## Si vacancy near the interface of nitrided SiO2 on Si0.75Ge0.25(110) strained to Si, 2.7 Å into the Si0.75Ge0.25 from interface 1, at a site bonded to 2 Ge + 2 Si
HSE06 results
remark: one site in one model; a nearby site is lower; a lower state of another sort isn't counted; the defect moves or rebonds away from this site; includes a wider rearrangement of the stack; its rebonding leaves an atom further out short of a bond; this method missed its lab check; includes rebonding
vertical trap level above E_V of Si0.75Ge0.25, charge state -1 → 0: 0.35 eV
E(q = 0, geometry of q = -1) − E(q = 0, relaxed geometry): 0.34 eV
mass-weighted atomic displacement on charge capture or emission, ΔQ (0/-1): 13.7 amu^½ Å